compound; symmetry; system; method; remark; result
RhPdNiAl; F-43m; neutral Pd-on-Al antisite, 32-atom cell, from the pure elements; PBEsol; -; E_f 2.79 eV
orthorhombic TaWSe4 (tantalum tungsten selenide); Pmma, No. 51; 2D form, 2 layers; HSE06; -; density of states N(E) averaged over approximately EF ± 0.2 eV 0.360 states/eV per atom
monoclinic MgPb4Se5 (magnesium lead selenide); C2/m, No. 12; (110) face, 12.0 Å film; rev-vdW-DF2; -; ionisation energy 4.90 eV
tetragonal Sc2Cu2In intermetallic; P4/mbm, No. 127; (101) face, 12.3 Å film; r2SCAN+SOC; -; density of states N(E) averaged over approximately EF ± 0.2 eV 0.744 states/eV per atom
monoclinic Y2RhSi2 (yttrium rhodium silicide); C2/m, No. 12; -; PBEsol; -; calculated VBM–CBM gap 0.00 eV
tetragonal WRhNi6 intermetallic; I4/mmm, No. 139; -; SevenNet-l3i5 (machine-learned potential); -; "arithmetic mean of the Voigt and Reuss shear moduli 77.02 GPa; Hill-averaged Young's modulus 208.6 GPa; elastic stiffness constant C11 349.6 GPa; elastic stiffness constant C12 222.2 GPa; elastic stiffness constant C13 215.6 GPa; elastic stiffness constant C33 232.4 GPa"
orthorhombic NaAuO2 (sodium aurate); Cmcm, No. 63; (100) face, 9.0 Å film; r2SCAN+D4; -; ionisation energy 4.76 eV
rhombohedral NiAgAl3 intermetallic; R3m, No. 160; (11-20) face, 8.5 Å film; BEEF-vdW; doubtful: it includes the strain energy of another functional's geometry; surface energy 1.17 J/m^2
Ga2V2O7; C2/m; (010) surface, 12.8 Å film; LDA; -; net magnetic moment μ 0.18 Bohr magnetons per atom
monoclinic SrAsH (110); P2_1/m, No. 11; 15.8 Å film; BEEF-vdW; -; calculated VBM–CBM gap 0.86 eV
monoclinic Zr2CoGe (zirconium cobalt germanide); P2_1/m, No. 11; (001) face, 20.6 Å film; HSE06; -; calculated VBM–CBM gap 0.00 eV
LaPd4Sn6 intermetallic; -; (001) slab, about 10 Å thick (on the ordered crystal's own axes), with Ge for the outermost Sn; PBEsol; -; workfunction 4.52 eV
NiB2SiO6; R-3; Fe substituting for Ni, 1 in 7; r2SCAN+rVV10; doubtful: the run may have ended in a false, metastable or unconverged electronic or spin state; "calculated largest energy gap near the Fermi level 2.406 eV; calculated electronic gap between occupied and empty levels 0.000 eV"
PdFeCu3Ni2; P1; -; MACE-MPA-0 (machine-learned potential); -; "arithmetic mean of the Voigt and Reuss shear moduli 60.25 GPa; Hill-averaged Young's modulus 160.5 GPa; maximum phonon frequency at Γ (simulation cell) 226.7 1/cm; ΔH_mix relative to PdCu4Ni2 (P-1) and PdFe4Ni2 (P-1) 2.810 meV/atom; polycrystalline Poisson's ratio ν (Hill average) 0.332; longitudinal sound speed in the polycrystalline material 5.133 km/s"
tetragonal Sr2TaNbO6 (strontium tantalum niobium oxide); P4/mmm, No. 123; neutral interstitial tantalum, 30-atom cell; LDA; -; density of states N(E) averaged over approximately EF ± 0.4 eV 0.276 states/eV per atom
trigonal HfWC (hafnium tungsten carbide); P31m, No. 157; neutral interstitial tungsten, 27-atom cell; PBEsol; -; density of states N(E) averaged over approximately EF ± 0.4 eV 0.443 states/eV per atom